First-principles data

Calculations on the polar Pca2₁ phase of Hf0.5Zr0.5O2 with 12.5 cat.% La and compensating vacancies on 3.12% of O sites (epitaxially strained to the (001) plane of the polar phase at -2% biaxial strain, in its own lowest-energy orientation, single Hf14Zr14La4O62 SQS) with r2SCAN+rVV10 (remark: not checked against measurements) yield an excess energy over the monoclinic thin film of -37.9 meV per formula unit.